Calculated properties

single Ag adatom at a triangular-microfacet step edge (B step) on the (111) face of Rh | transition-state theory on PBEsol (remark: the same calculation in r2SCAN+rVV10 missed its lab check on barriers; only a scale, as the barrier is under 3 kT) | rate constant k(100 °C) per path for terrace hops 6.7e+10 s⁻¹ | rate constant k(250 °C) per path for terrace hops 1.6e+11 s⁻¹ | rate constant k(400 °C) per path for terrace hops 2.5e+11 s⁻¹